First-principles data

PBE+D3(BJ) run on NaHP2O6 in R32 finished: energy of formation = -1.33 eV per atom